Computed values

- gaseous Ta(OH)4, name: tetrahydroxotantalum: ωB97M-V without VV10//ωB97X-D3(BJ) dipole moment μ 0.06 D
- gaseous IrF5I: ωB97X-D3(BJ) μ 6.34 D
- Ag–Ba pair (neutral atoms, isolated), lowest electronic state found, positive when Ba carries the partial positive charge: scalar-relativistic r2SCAN net electric dipole at a pair distance of 0.35 Å 3.77 D, net electric dipole at a pair distance of 0.4 Å 3.94 D, net electric dipole at a pair distance of 0.45 Å 2.89 D, net electric dipole at a pair distance of 0.5 Å -0.29 D, net electric dipole at a pair distance of 0.6 Å 0.19 D, net electric dipole at a pair distance of 0.7 Å 1.49 D
- gaseous NO: PBE0-D3(BJ) molecular dipole moment 0.15 D, HOMO energy level -6.28 eV, calculated HOMO–LUMO separation 3.62 eV, zero-point energy (ZPE) 12.1 kJ/mol, S° at 298 K 211 J/(mol K)